Computed values

| crystal | system | method | result |
|---|---|---|---|
| clean GaSb (110) | reaction Sn (adatom) + Ga (top layer) → Sn (top layer) + Ga (adatom) (an adatom's exchange into the top layer), surface cell area 1.58 nm² | r2SCAN+rVV10 | ZPVE correction to the activation barrier -0.01 eV; ZPE correction to the reaction energy 0.00 eV |
| hydroxylated α-quartz SiO2(0001) surface with a geminal silanol density of 9.7 OH/nm² | etch step (*O)SiF3 + HCl(g) → *OH + SiClF3(g) (HCl breaking the last Si-O back bond; once the site has reacted with 1 HF), surface unit cell of 1.44 nm² | r2SCAN+rVV10 | ΔE_ZPE for the barrier measured from the adsorbed state 0.04 eV; zero-point energy correction to the transition-state energy, relative to the separated reactants 0.10 eV; zero-point energy change upon adsorption prior to reaction 0.06 eV; ΔE_ZPE for the reaction, from isolated reactants to isolated products 0.11 eV |